Computed values

Calculations on LuMnOTe2 [C2/m] with v2-sregTM yield an electronic DOS in a window of about ±0.2 eV centered on the Fermi energy of 0.237 states/eV per atom, a degree of spin polarisation around EF of 66.12 % and a maximum site-projected spin moment of 4.058 Bohr magnetons. Calculations on BaYPdNiO5 [P4mm] (at 7.5 GPa) with DFT-LDA yield an electronic DOS in a window of about ±0.2 eV centered on the Fermi energy of 0.264 states/eV per atom.